Simulation summary

Task: estimate the RPBE//rev-vdW-DF2 result for the reaction between adsorbed cyclo[C(C(CH3)2)CHCHC(CH3)(O)CHCH] and adsorbed O that yields adsorbed cyclo[C(C(CH2)(CH3))CHCHC(CH3)(O)CHCH] and OH on Ru(10-11) (remark: not checked against measurements).
Answer: reaction energy (each species adsorbed separately) 0.21 eV

Task: estimate the RPBE//rev-vdW-DF2 result for dissociation of adsorbed SiH2OC(CF3)(CHC(CF3)(O)) into adsorbed SiHOC(CF3)(CHC(CF3)(O)) and an adsorbed H atom on the (111) surface of Ir (remark: not checked against measurements; a pose with a barely broken bond is lower).
Answer: reaction energy (each species adsorbed separately) -0.82 eV